Formula & Symmetry & System & Theory & Remark & Result \\
\hline
MnSb2Se4 & P-1 & neutral Mn vacancy (site 2 of 2), 28-atom cell & DFT-LDA & not the ground state & density of electronic states g(E) within roughly 0.4 eV on either side of the Fermi level 0.266 states/eV per atom; total spin moment per cell 13 Bohr magnetons; maximum atom-resolved spin moment 4.431 Bohr magnetons \\
ordered CoNiSi$_{0.5}$Ge$_{0.5}$ & Pm, No. 6 & - & r2SCAN meta-GGA & - & density of electronic states g(E) within roughly 0.4 eV on either side of the Fermi level 0.506 states/eV per atom; spin polarisation near the Fermi level -28.66 %; maximum atom-resolved spin moment 1.314 Bohr magnetons \\
Al$_{4}$CuRu & P4/nmm, No. 129 & - & PBE+rVV10L & - & density of electronic states g(E) within roughly 0.4 eV on either side of the Fermi level 0.425 states/eV per atom \\
CoNiSi4 & P4/mmm & - & DFT (PBE) & - & density of electronic states g(E) within roughly 0.4 eV on either side of the Fermi level 0.204 states/eV per atom \\
ordered YRe$_{2}$Si$_{0.5}$Ge$_{0.5}$C & Amm2, No. 38 & - & rev-vdW-DF2 & - & density of electronic states g(E) within roughly 0.4 eV on either side of the Fermi level 0.521 states/eV per atom \\
CSi$_{3}$ & P2$_{1}$/m, No. 11 & - & DFT-LDA & - & density of electronic states g(E) within roughly 0.4 eV on either side of the Fermi level 0.195 states/eV per atom; highest phonon frequency at q = 0 for the cell used in the calculation 828.6 1/cm \\
Al$_{9}$Nb$_{2}$Ta & Immm, No. 71 & neutral Al vacancy (site 4 of 4), calculated in a cell of 36 atoms & r2SCAN meta-GGA & - & density of electronic states g(E) within roughly 0.4 eV on either side of the Fermi level 0.301 states/eV per atom \\
CuPtTe$_{2}$ & P4/mmm, No. 123 & - & r2SCAN meta-GGA & - & density of electronic states g(E) within roughly 0.4 eV on either side of the Fermi level 0.505 states/eV per atom \\
ZrHf$_{2}$CN$_{2}$ & P-3m1, No. 164 & - & LAK & - & density of electronic states g(E) within roughly 0.4 eV on either side of the Fermi level 0.268 states/eV per atom \\
NbSi$_{6}$C$_{7}$ & R3m, No. 160 & P-for-Si substitution (site 5 of 6), 16.7% P substitution & r2SCAN meta-GGA & - & density of electronic states g(E) within roughly 0.4 eV on either side of the Fermi level 0.190 states/eV per atom \\
ordered Hf$_{0.5}$Zr$_{1.5}$NbN$_{3}$ & P-6m2, No. 187 & Sn-for-Zr substitution (site 1 of 2), 16.7% Sn substitution & r2SCAN meta-GGA & - & density of electronic states g(E) within roughly 0.4 eV on either side of the Fermi level 0.317 states/eV per atom \\
IrNi2Cu2Al5 & Cm & - & r2SCAN meta-GGA & - & density of electronic states g(E) within roughly 0.4 eV on either side of the Fermi level 0.343 states/eV per atom \\
MoZrS$_{4}$ & Pmma, No. 51 & Br-for-S substitution (next to 2 Mo and 1 Zr), 6.25% Br substitution & PBE+D3(BJ) & - & density of electronic states g(E) within roughly 0.4 eV on either side of the Fermi level 0.510 states/eV per atom \\
CsRbSb2O6 & Fm-3m & - & r2SCAN meta-GGA & doubtful & density of electronic states g(E) within roughly 0.4 eV on either side of the Fermi level 0.109 states/eV per atom \\
WC-type TaC & - & - & DFT (PBE) & - & density of electronic states g(E) within roughly 0.4 eV on either side of the Fermi level 0.759 states/eV per atom \\
cubic Laves phase W$_{2}$Zr & - & Sc-for-Zr substitution, 12.5% Sc substitution & r2SCAN meta-GGA & - & density of electronic states g(E) within roughly 0.4 eV on either side of the Fermi level 0.493 states/eV per atom \\
Ni$_{3}$Pt$_{2}$Fe$_{5}$ & P4/mmm, No. 123 & - & WC & - & density of electronic states g(E) within roughly 0.4 eV on either side of the Fermi level 0.788 states/eV per atom; spin polarisation near the Fermi level -48.49 %; maximum atom-resolved spin moment 2.782 Bohr magnetons \\
Si$_{2}$CGe & P3m1, No. 156 & Ga-for-Si substitution (next to 4 C), 25% Ga substitution & r2SCAN meta-GGA & - & density of electronic states g(E) within roughly 0.4 eV on either side of the Fermi level 0.134 states/eV per atom \\
Ti3CN2 & P-3m1 & neutral C interstitial, 24-atom cell & DFT (PBE) & - & density of electronic states g(E) within roughly 0.4 eV on either side of the Fermi level 0.364 states/eV per atom \\
PdPtGe$_{2}$(100) slab & Pmn2$_{1}$, No. 31 & 3.7-Å-thick slab & DFT (PBE) & - & density of electronic states g(E) within roughly 0.4 eV on either side of the Fermi level 0.399 states/eV per atom \\
Ni$_{2}$Pt & P-3m1, No. 164 & Al-for-Ni substitution, 5.56% Al substitution & DFT (PBEsol) & - & density of electronic states g(E) within roughly 0.4 eV on either side of the Fermi level 1.353 states/eV per atom; spin polarisation near the Fermi level -54.56 %; total spin moment per cell 11.97 Bohr magnetons; maximum atom-resolved spin moment 0.724 Bohr magnetons \\
ScZr$_{3}$B$_{2}$C$_{4}$ & Amm2, No. 38 & - & DFT-LDA & - & density of electronic states g(E) within roughly 0.4 eV on either side of the Fermi level 0.277 states/eV per atom \\
Th4CdCu & I422 & - & DFT (PBEsol) & - & density of electronic states g(E) within roughly 0.4 eV on either side of the Fermi level 1.176 states/eV per atom; ΔH$_{mix}$ relative to Th$_{2}$Cu (I4/mcm) and Th$_{2}$Cd (I4/mcm) 33.78 meV per atom \\
Pt$_{3}$Se$_{2}$Te$_{4}$ & Cm, No. 8 & Bi-for-Te substitution (site 1 of 4), 12.5% Bi substitution & r2SCAN meta-GGA & - & density of electronic states g(E) within roughly 0.4 eV on either side of the Fermi level 0.263 states/eV per atom \\
ordered W$_{0.75}$Mo$_{0.25}$Si$_{2}$ & Pmmm, No. 47 & Al-for-Si substitution (next to 1 Mo, 5 Si and 4 W), substitution level 1/16 & DFT (PBE) & - & density of electronic states g(E) within roughly 0.4 eV on either side of the Fermi level 0.180 states/eV per atom \\
Nb$_{2}$Hf$_{3}$C$_{5}$ & C2/m, No. 12 & N-for-C substitution (site 3 of 3), substitution level 1/15 & r2SCAN meta-GGA & - & density of electronic states g(E) within roughly 0.4 eV on either side of the Fermi level 0.265 states/eV per atom \\
ordered TiW$_{0.5}$Mo$_{0.5}$Al$_{6}$ & I4/mmm, No. 139 & neutral Al vacancy (next to 8 Al and 4 Ti), calculated in a cell of 32 atoms & DFT (PBE) & - & density of electronic states g(E) within roughly 0.4 eV on either side of the Fermi level 0.392 states/eV per atom \\
Ga$_{4}$Mn & Im-3m, No. 229 & neutral Mn vacancy, calculated in a cell of 30 atoms & DFT (PBEsol) & - & density of electronic states g(E) within roughly 0.4 eV on either side of the Fermi level 0.427 states/eV per atom; spin polarisation near the Fermi level 6.84 %; total spin moment per cell 1.181 Bohr magnetons; maximum atom-resolved spin moment 0.731 Bohr magnetons \\
Ti5Ge3 & P63/mcm & - & DFT (PBE) & - & density of electronic states g(E) within roughly 0.4 eV on either side of the Fermi level 0.724 states/eV per atom \\
NbTiHf$_{2}$N$_{4}$ & Pmmm, No. 47 & neutral O at an interstitial site, calculated in a cell of 32 atoms & DFT (PBEsol) & - & density of electronic states g(E) within roughly 0.4 eV on either side of the Fermi level 0.357 states/eV per atom \\
L10-ordered GaMn & - & at a (001) biaxial strain of +1.5% & AM05 & - & density of electronic states g(E) within roughly 0.4 eV on either side of the Fermi level 0.556 states/eV per atom; spin polarisation near the Fermi level -35.57 %; maximum atom-resolved spin moment 2.395 Bohr magnetons \\
SnGe6Si3 & R3m & Ga substituting for Ge (site 3 of 6), 1 in 18 & DFT (PBE) & doubtful: it relaxed to a cell whose proportions differ from the given one's by over 8% & density of electronic states g(E) within roughly 0.4 eV on either side of the Fermi level 0.108 states/eV per atom \\